Calculated properties

Within PBE0-D3(BJ)//ωB97X-D3(BJ), gaseous Mo(CH3)3Cl (remark: the singlet is spin-contaminated, so the true gap may be twice this) is found to have a S–T gap (E$_{singlet}$ − E$_{triplet}$) of 42.7 kJ mol⁻¹. Within ωB97M-V//ωB97X-D3(BJ), gaseous Ir(OOH)Cl2 (remark: a ground state's spin is unsure; strong spin-orbit coupling is left out) is found to have a S–T gap (E$_{singlet}$ − E$_{triplet}$) of 1.3 kJ mol⁻¹. Within r2SCAN-D4//ωB97X-D3(BJ), gaseous Ni(C2H5)Cl2I (remark: spin-contaminated; a ground state's spin is unsure; a species has a lower, rearranged form) is found to have a S–T gap (E$_{singlet}$ − E$_{triplet}$) of -34.5 kJ mol⁻¹.